Calculated properties

cubic ZrNi4Al [F-43m, #216] | DFT (r2SCAN) | C_abs/V of a small sphere in water (400–700 nm): 14 μm²/μm³ | C_abs/V of a small sphere in water (700–1350 nm): 4.4 μm²/μm³